When the removal of one surface atom as RuI3(g) on initially unpassivated ruthenium (0001) surface with iodine adsorbed to an areal density of 4.0 atoms/nm² (surface unit cell of 0.76 nm²) is calculated with rev-vdW-DF2//r²SCAN+rVV10 (remark: not checked against measurements; an upper bound), the removal energy at the easiest site found, with any ligands taken from the surface is 10.72 eV.
When the removal of one surface atom as ZnCl2(g) on initially clean amorphous InGaZnO4 with 6.0 O atoms per nm² each replaced by 2 Cl (surface unit cell of 1.16 nm²) is calculated with HSE06//r²SCAN+rVV10 (remark: not checked against measurements; a rebuilt layer, which a real surface needn't reach; an upper bound; one patch of a glass that a learned potential made), the removal energy at the easiest site found, with any ligands taken from the surface is 1.63 eV.
We ran r²SCAN+rVV10 on the removal of one surface atom as RhF3(g) on initially unpassivated rhodium (100) surface with fluorine adsorbed to an areal density of 3.5 atoms/nm² (surface unit cell of 1.15 nm²) (remark: not checked against measurements; an upper bound; its electronic state is in doubt) and found that its removal energy at the easiest site found, with any ligands taken from the surface is 6.43 eV.
When the removal of one surface atom as SiF(g) on H-passivated 4H-SiC(000-1), one H on each outermost C, after 2.0 HF per nm² have been taken up (surface unit cell of 0.98 nm²) is calculated with HSE06//r²SCAN+rVV10 (remark: not checked against measurements; a rebuilt layer, which a real surface needn't reach; an upper bound; on the hexagonally stacked one of this polytype's two terraces), the removal energy at the easiest site found, with any ligands taken from the surface is 8.86 eV.
When the removal of one surface atom as PO(g) on InP(110) slab, initially bare, with O surface coverage of 2.0 atoms per square nanometre (surface unit cell of 1.47 nm²) is calculated with r²SCAN+rVV10 (remark: not checked against measurements; a rebuilt layer, which a real surface needn't reach; an upper bound), the removal energy at the easiest site found, with any ligands taken from the surface is 5.27 eV.
We ran r²SCAN+rVV10 on the removal of one surface atom as CCl2(g) on diamond(100)-(2×1), with one H on each dimer atom, after replacing 4.0 H per nm² by Cl (surface unit cell of 1.01 nm²) (remark: not checked against measurements; an upper bound) and found that its removal energy at the easiest site found, with any ligands taken from the surface is 9.49 eV.
When the removal of one surface atom as Au(g) on initially unpassivated gold (111) surface with oxygen adsorbed to an areal density of 1.1 atoms/nm² (surface unit cell of 0.87 nm²) is calculated with rev-vdW-DF2//r²SCAN+rVV10 (remark: not checked against measurements; an upper bound), the removal energy at the easiest site found, with any ligands taken from the surface is 4.21 eV.
When the removal of one surface atom as NH3(g) on (0001)-oriented GaN with NH2 (θ = 0.75) and NH3 (θ = 0.25) preadsorbed on separate top Ga atoms, plus HCl adsorbed at an areal density of 1.0 × 10¹⁴ cm⁻² (surface unit cell of 1.05 nm²) is calculated with RPBE//r²SCAN+rVV10 (remark: not checked against measurements; a rebuilt layer, which a real surface needn't reach; an upper bound; the polar slab has an unscreened field), the removal energy at the easiest site found, with any ligands taken from the surface is 0.18 eV.